Calculated properties

crystal	symmetry	functional	remark	result
Ba2MgGa4Al3	P-4m2	r2SCAN meta-GGA	metallic, and in good metals electrons carry most of the heat	B/G ratio 1.42; compressional wave velocity 4.62 km s⁻¹; transverse acoustic velocity 2.79 km s⁻¹; mean acoustic wave velocity 3.08 km s⁻¹; Θ_D 321 K; minimum lattice thermal conductivity κ_min 0.69 W/mK
La2Au	I4/mcm	r2SCAN meta-GGA	-	electron occupation of the 5d subshell per lanthanum atom 2.2; DOS-weighted average of E − E_F over occupied La 5d states -1.33 eV; electron occupation of the 4f subshell per lanthanum atom 0.1; DOS-weighted average of E − E_F over occupied La 4f states -1.49 eV; electron occupation of the 5d subshell per gold atom 9.5; DOS-weighted average of E − E_F over occupied Au 5d states -4.99 eV
NaTlAl2Cl8	R-3	HSE06 hybrid DFT	-	calculated smallest direct gap 6.63 eV; calculated band gap in the presence of spin-orbit coupling 6.02 eV; calculated minimum direct band gap with spin-orbit coupling 6.02 eV
Ra4AsI5	Immm	r2SCAN+rVV10	-	cell volume per atom 49.3 A^3/atom